| Formula | Case | Functional | Remark | E$_{b}$ (positive if bound) vs. interstitial F 6.3 Å into amorphous InGaZnO$_{4}$, E$_{F}$ at the valence band maximum of amorphous InGaZnO$_{4}$ [eV] | E$_{b}$ (positive if bound) vs. interstitial F 6.3 Å into amorphous InGaZnO$_{4}$, E$_{F}$ at mid-gap of amorphous InGaZnO$_{4}$ [eV] | Binding energy relative to interstitial F 6.3 Å into amorphous InGaZnO$_{4}$, bound positive, Fermi level at the amorphous InGaZnO$_{4}$ conduction band edge [eV] |
|---|---|---|---|---|---|---|
| C_O + F near the interface of amorphous Al$_{2}$O$_{3}$ on amorphous InGaZnO$_{4}$ | depth in a-InGaZnO$_{4}$ = 6.3 Å, relative to interface 2 | DFT-HSE06 | one site in one model; includes a wider rearrangement of the stack; an unsure charge correction; not checked against measurements | 1.63 | 2.94 | 2.94 |